DFT results

monoclinic O12Ru2Y5 (C2/m)
functional: r2SCAN
√⟨u_a²⟩ of Y at 298 K: 0.062 Å
Y rms displacement from equilibrium along b, ⟨u_b²⟩^(1/2), at 298 K: 0.066 Å
u_rms of Y along c at 298 K: 0.063 Å
√⟨u_a²⟩ of Ru at 298 K: 0.055 Å
Ru rms displacement from equilibrium along b, ⟨u_b²⟩^(1/2), at 298 K: 0.055 Å
u_rms of Ru along c at 298 K: 0.057 Å

monoclinic AgF6PdZn (C2/c)
functional: r2SCAN
√⟨u_a²⟩ of Ag at 298 K: 0.133 Å
Ag rms displacement from equilibrium along b, ⟨u_b²⟩^(1/2), at 298 K: 0.120 Å
u_rms of Ag along c at 298 K: 0.110 Å
√⟨u_a²⟩ of Zn at 298 K: 0.110 Å
Zn rms displacement from equilibrium along b, ⟨u_b²⟩^(1/2), at 298 K: 0.104 Å
u_rms of Zn along c at 298 K: 0.144 Å

La2ZnIrO6 (P21/c)
functional: r2SCAN
√⟨u_a²⟩ of La at 298 K: 0.079 Å
La rms displacement from equilibrium along b, ⟨u_b²⟩^(1/2), at 298 K: 0.079 Å
u_rms of La along c at 298 K: 0.076 Å
√⟨u_a²⟩ of Zn at 298 K: 0.079 Å
Zn rms displacement from equilibrium along b, ⟨u_b²⟩^(1/2), at 298 K: 0.077 Å
u_rms of Zn along c at 298 K: 0.074 Å

monoclinic Ca2O12Si4Zr (P21/m)
functional: r2SCAN
√⟨u_a²⟩ of Ca at 298 K: 0.091 Å
Ca rms displacement from equilibrium along b, ⟨u_b²⟩^(1/2), at 298 K: 0.091 Å
u_rms of Ca along c at 298 K: 0.097 Å
√⟨u_a²⟩ of Zr at 298 K: 0.070 Å
Zr rms displacement from equilibrium along b, ⟨u_b²⟩^(1/2), at 298 K: 0.066 Å
u_rms of Zr along c at 298 K: 0.066 Å

orthorhombic Ga3LaO7Sr (Cmm2)
functional: r2SCAN
√⟨u_a²⟩ of Sr at 298 K: 0.112 Å
Sr rms displacement from equilibrium along b, ⟨u_b²⟩^(1/2), at 298 K: 0.079 Å
u_rms of Sr along c at 298 K: 0.089 Å
√⟨u_a²⟩ of La at 298 K: 0.069 Å
La rms displacement from equilibrium along b, ⟨u_b²⟩^(1/2), at 298 K: 0.097 Å
u_rms of La along c at 298 K: 0.081 Å

hexagonal CaNi2Si (P63/mmc)
functional: r2SCAN
u_rms of Ca along c at 298 K: 0.091 Å
298 K rms displacement ⟨u_⊥c²⟩^(1/2) of calcium atoms: 0.107 Å
u_rms of Ni along c at 298 K: 0.099 Å
298 K rms displacement ⟨u_⊥c²⟩^(1/2) of nickel atoms: 0.071 Å
u_rms of Si along c at 298 K: 0.111 Å
298 K rms displacement ⟨u_⊥c²⟩^(1/2) of silicon atoms: 0.070 Å

monoclinic holmium monosilicate (Ho2SiO5) (P21/c)
functional: r2SCAN
√⟨u_a²⟩ of Ho at 298 K: 0.066 Å
Ho rms displacement from equilibrium along b, ⟨u_b²⟩^(1/2), at 298 K: 0.064 Å
u_rms of Ho along c at 298 K: 0.064 Å
√⟨u_a²⟩ of Si at 298 K: 0.060 Å
Si rms displacement from equilibrium along b, ⟨u_b²⟩^(1/2), at 298 K: 0.060 Å
u_rms of Si along c at 298 K: 0.062 Å

CuAuF4 (P-1)
functional: r2SCAN
√⟨u_a²⟩ of Cu at 298 K: 0.121 Å
Cu rms displacement from equilibrium along b, ⟨u_b²⟩^(1/2), at 298 K: 0.126 Å
u_rms of Cu along c at 298 K: 0.099 Å
√⟨u_a²⟩ of Au at 298 K: 0.113 Å
Au rms displacement from equilibrium along b, ⟨u_b²⟩^(1/2), at 298 K: 0.125 Å
u_rms of Au along c at 298 K: 0.095 Å

orthorhombic LaScTe3 (Pnma)
functional: r²SCAN+rVV10
√⟨u_a²⟩ of La at 298 K: 0.094 Å
La rms displacement from equilibrium along b, ⟨u_b²⟩^(1/2), at 298 K: 0.121 Å
u_rms of La along c at 298 K: 0.129 Å
√⟨u_a²⟩ of Sc at 298 K: 0.099 Å
Sc rms displacement from equilibrium along b, ⟨u_b²⟩^(1/2), at 298 K: 0.099 Å
u_rms of Sc along c at 298 K: 0.108 Å

rhombohedral MgO8S2Sr (R-3)
functional: r2SCAN
u_rms of Sr along c at 298 K: 0.120 Å
298 K rms displacement ⟨u_⊥c²⟩^(1/2) of strontium atoms: 0.100 Å
u_rms of Mg along c at 298 K: 0.089 Å
298 K rms displacement ⟨u_⊥c²⟩^(1/2) of magnesium atoms: 0.083 Å
u_rms of S along c at 298 K: 0.081 Å
298 K rms displacement ⟨u_⊥c²⟩^(1/2) of sulfur atoms: 0.072 Å

orthorhombic Ba2HfS5Zn (Cmc21)
functional: r²SCAN+rVV10
√⟨u_a²⟩ of Hf at 298 K: 0.092 Å
Hf rms displacement from equilibrium along b, ⟨u_b²⟩^(1/2), at 298 K: 0.091 Å
u_rms of Hf along c at 298 K: 0.097 Å
√⟨u_a²⟩ of S at 298 K: 0.090 Å
S rms displacement from equilibrium along b, ⟨u_b²⟩^(1/2), at 298 K: 0.098 Å
u_rms of S along c at 298 K: 0.102 Å

alpha-PbO2-type manganese difluoride
functional: r²SCAN+U
√⟨u_a²⟩ of Mn at 298 K: 0.095 Å
Mn rms displacement from equilibrium along b, ⟨u_b²⟩^(1/2), at 298 K: 0.097 Å
u_rms of Mn along c at 298 K: 0.093 Å
√⟨u_a²⟩ of F at 298 K: 0.123 Å
F rms displacement from equilibrium along b, ⟨u_b²⟩^(1/2), at 298 K: 0.122 Å
u_rms of F along c at 298 K: 0.116 Å

tetragonal Ba3Hf2O7 (I4/mmm)
functional: r2SCAN
u_rms of Ba along c at 298 K: 0.074 Å
298 K rms displacement ⟨u_⊥c²⟩^(1/2) of barium atoms: 0.085 Å
u_rms of Hf along c at 298 K: 0.060 Å
298 K rms displacement ⟨u_⊥c²⟩^(1/2) of hafnium atoms: 0.053 Å
u_rms of O along c at 298 K: 0.092 Å
298 K rms displacement ⟨u_⊥c²⟩^(1/2) of oxygen atoms: 0.098 Å

olivine-type ErGeNaO4
functional: r2SCAN
√⟨u_a²⟩ of Na at 298 K: 0.119 Å
Na rms displacement from equilibrium along b, ⟨u_b²⟩^(1/2), at 298 K: 0.106 Å
u_rms of Na along c at 298 K: 0.099 Å
√⟨u_a²⟩ of Er at 298 K: 0.065 Å
Er rms displacement from equilibrium along b, ⟨u_b²⟩^(1/2), at 298 K: 0.069 Å
u_rms of Er along c at 298 K: 0.069 Å

tetragonal BaCa2OSb2Sr (I4mm)
functional: r²SCAN+rVV10
u_rms of Ba along c at 298 K: 0.104 Å
298 K rms displacement ⟨u_⊥c²⟩^(1/2) of barium atoms: 0.095 Å
u_rms of Sr along c at 298 K: 0.102 Å
298 K rms displacement ⟨u_⊥c²⟩^(1/2) of strontium atoms: 0.101 Å
u_rms of Ca along c at 298 K: 0.099 Å
298 K rms displacement ⟨u_⊥c²⟩^(1/2) of calcium atoms: 0.092 Å

orthorhombic BiCa4NTe (Cmcm)
functional: r²SCAN+rVV10
√⟨u_a²⟩ of N at 298 K: 0.080 Å
N rms displacement from equilibrium along b, ⟨u_b²⟩^(1/2), at 298 K: 0.099 Å
u_rms of N along c at 298 K: 0.080 Å
√⟨u_a²⟩ of Te at 298 K: 0.099 Å
Te rms displacement from equilibrium along b, ⟨u_b²⟩^(1/2), at 298 K: 0.091 Å
u_rms of Te along c at 298 K: 0.100 Å

tetragonal ordered Cs0.25K0.25Na0.5Li3SiO4 (I4/m)
functional: r2SCAN
u_rms of Li along c at 298 K: 0.102 Å
298 K rms displacement ⟨u_⊥c²⟩^(1/2) of lithium atoms: 0.153 Å
u_rms of Si along c at 298 K: 0.072 Å
298 K rms displacement ⟨u_⊥c²⟩^(1/2) of silicon atoms: 0.072 Å
u_rms of O along c at 298 K: 0.087 Å
298 K rms displacement ⟨u_⊥c²⟩^(1/2) of oxygen atoms: 0.107 Å

tetragonal AlCu2MnTe4 (I-42m)
functional: r²SCAN+rVV10
u_rms of Te along c at 298 K: 0.117 Å
298 K rms displacement ⟨u_⊥c²⟩^(1/2) of tellurium atoms: 0.119 Å

monoclinic ordered Mg0.5Zn0.5Se (Cm)
functional: r²SCAN+rVV10
√⟨u_a²⟩ of Mg at 298 K: 0.122 Å
Mg rms displacement from equilibrium along b, ⟨u_b²⟩^(1/2), at 298 K: 0.121 Å
u_rms of Mg along c at 298 K: 0.119 Å
√⟨u_a²⟩ of Zn at 298 K: 0.120 Å
Zn rms displacement from equilibrium along b, ⟨u_b²⟩^(1/2), at 298 K: 0.119 Å
u_rms of Zn along c at 298 K: 0.121 Å

orthorhombic terbium chromite
functional: r²SCAN+U
√⟨u_a²⟩ of Tb at 298 K: 0.059 Å
Tb rms displacement from equilibrium along b, ⟨u_b²⟩^(1/2), at 298 K: 0.063 Å
u_rms of Tb along c at 298 K: 0.064 Å
√⟨u_a²⟩ of Cr at 298 K: 0.052 Å
Cr rms displacement from equilibrium along b, ⟨u_b²⟩^(1/2), at 298 K: 0.052 Å
u_rms of Cr along c at 298 K: 0.053 Å

orthorhombic Cu2SeSiTe2 (Cmc21)
functional: r2SCAN
√⟨u_a²⟩ of Te at 298 K: 0.095 Å
Te rms displacement from equilibrium along b, ⟨u_b²⟩^(1/2), at 298 K: 0.103 Å
u_rms of Te along c at 298 K: 0.102 Å
√⟨u_a²⟩ of Se at 298 K: 0.102 Å
Se rms displacement from equilibrium along b, ⟨u_b²⟩^(1/2), at 298 K: 0.093 Å
u_rms of Se along c at 298 K: 0.095 Å

monoclinic FH3KO4P (P21/c)
functional: r2SCAN
√⟨u_a²⟩ of P at 298 K: 0.130 Å
P rms displacement from equilibrium along b, ⟨u_b²⟩^(1/2), at 298 K: 0.118 Å
u_rms of P along c at 298 K: 0.121 Å
√⟨u_a²⟩ of O at 298 K: 0.155 Å
O rms displacement from equilibrium along b, ⟨u_b²⟩^(1/2), at 298 K: 0.144 Å
u_rms of O along c at 298 K: 0.148 Å

trigonal LaO6Rh2 (P-31m)
functional: r2SCAN
u_rms of La along c at 298 K: 0.074 Å
298 K rms displacement ⟨u_⊥c²⟩^(1/2) of lanthanum atoms: 0.098 Å
u_rms of Rh along c at 298 K: 0.081 Å
298 K rms displacement ⟨u_⊥c²⟩^(1/2) of rhodium atoms: 0.067 Å
u_rms of O along c at 298 K: 0.111 Å
298 K rms displacement ⟨u_⊥c²⟩^(1/2) of oxygen atoms: 0.094 Å

orthorhombic Cd3S2Se (Fdd2)
functional: r²SCAN+rVV10
√⟨u_a²⟩ of S at 298 K: 0.130 Å
S rms displacement from equilibrium along b, ⟨u_b²⟩^(1/2), at 298 K: 0.122 Å
u_rms of S along c at 298 K: 0.123 Å

monoclinic AsCa2NZn (P21/m)
functional: r2SCAN
√⟨u_a²⟩ of As at 298 K: 0.090 Å
As rms displacement from equilibrium along b, ⟨u_b²⟩^(1/2), at 298 K: 0.077 Å
u_rms of As along c at 298 K: 0.107 Å
√⟨u_a²⟩ of N at 298 K: 0.080 Å
N rms displacement from equilibrium along b, ⟨u_b²⟩^(1/2), at 298 K: 0.091 Å
u_rms of N along c at 298 K: 0.099 Å

MnP2O7 (P21)
functional: r²SCAN+U
√⟨u_a²⟩ of Mn at 298 K: 0.060 Å
Mn rms displacement from equilibrium along b, ⟨u_b²⟩^(1/2), at 298 K: 0.061 Å
u_rms of Mn along c at 298 K: 0.064 Å
√⟨u_a²⟩ of P at 298 K: 0.064 Å
P rms displacement from equilibrium along b, ⟨u_b²⟩^(1/2), at 298 K: 0.067 Å
u_rms of P along c at 298 K: 0.071 Å

rhombohedral NY5 (R-3m)
functional: r2SCAN
u_rms of Y along c at 298 K: 0.095 Å
298 K rms displacement ⟨u_⊥c²⟩^(1/2) of yttrium atoms: 0.093 Å
u_rms of N along c at 298 K: 0.102 Å
298 K rms displacement ⟨u_⊥c²⟩^(1/2) of nitrogen atoms: 0.086 Å

triclinic FeGeLa2O6 (P-1)
functional: r²SCAN+U
√⟨u_a²⟩ of Ge at 298 K: 0.058 Å
Ge rms displacement from equilibrium along b, ⟨u_b²⟩^(1/2), at 298 K: 0.058 Å
u_rms of Ge along c at 298 K: 0.059 Å
√⟨u_a²⟩ of O at 298 K: 0.099 Å
O rms displacement from equilibrium along b, ⟨u_b²⟩^(1/2), at 298 K: 0.098 Å
u_rms of O along c at 298 K: 0.100 Å

SnGe2As3 (C2/m)
functional: r²SCAN+rVV10
√⟨u_a²⟩ of Sn at 298 K: 0.121 Å
Sn rms displacement from equilibrium along b, ⟨u_b²⟩^(1/2), at 298 K: 0.099 Å
u_rms of Sn along c at 298 K: 0.119 Å
√⟨u_a²⟩ of Ge at 298 K: 0.132 Å
Ge rms displacement from equilibrium along b, ⟨u_b²⟩^(1/2), at 298 K: 0.096 Å
u_rms of Ge along c at 298 K: 0.116 Å

triclinic MgO8P2SrV (P-1)
functional: r²SCAN+U
√⟨u_a²⟩ of Sr at 298 K: 0.101 Å
Sr rms displacement from equilibrium along b, ⟨u_b²⟩^(1/2), at 298 K: 0.091 Å
u_rms of Sr along c at 298 K: 0.083 Å
√⟨u_a²⟩ of Mg at 298 K: 0.077 Å
Mg rms displacement from equilibrium along b, ⟨u_b²⟩^(1/2), at 298 K: 0.106 Å
u_rms of Mg along c at 298 K: 0.103 Å

trigonal Mg2Sb2Sr (P-3m1)
functional: r²SCAN+rVV10
u_rms of Sr along c at 298 K: 0.104 Å
298 K rms displacement ⟨u_⊥c²⟩^(1/2) of strontium atoms: 0.106 Å
u_rms of Mg along c at 298 K: 0.109 Å
298 K rms displacement ⟨u_⊥c²⟩^(1/2) of magnesium atoms: 0.109 Å
u_rms of Sb along c at 298 K: 0.096 Å
298 K rms displacement ⟨u_⊥c²⟩^(1/2) of antimony atoms: 0.094 Å

monoclinic BiCaSe4Y (P2/m)
functional: r²SCAN+rVV10
√⟨u_a²⟩ of Ca at 298 K: 0.113 Å
Ca rms displacement from equilibrium along b, ⟨u_b²⟩^(1/2), at 298 K: 0.099 Å
u_rms of Ca along c at 298 K: 0.098 Å
√⟨u_a²⟩ of Y at 298 K: 0.088 Å
Y rms displacement from equilibrium along b, ⟨u_b²⟩^(1/2), at 298 K: 0.085 Å
u_rms of Y along c at 298 K: 0.104 Å